1. polar orthorhombic (Pca21) ZrO2 with La on 6.25% of the cation sites and Ta on 6.25% of the cation sites, zero stress, one Zr28La2Ta2O64 special quasirandom structure (SQS): r2SCAN+rVV10 V per cation 34.48 Å^3, average anion off-centering along the polar direction, relative to the fluorite sites 0.281 angstrom
2. an interstitial O2 molecule in amorphous In-Ga-Zn oxide (In:Ga:Zn = 2:3:1), charge -1, as a superoxide ion, with O bonded to no metal, and O bonded to Ga at 2.11 Å, In at 2.43 Å: r²SCAN (remark: a learned potential made the glass) interatomic distance in the O–O bond 1.321 angstrom, harmonic wavenumber of the highest localised defect vibration (host immobilised) 1185 cm^-1, average Bader charge of those O atoms -0.41 e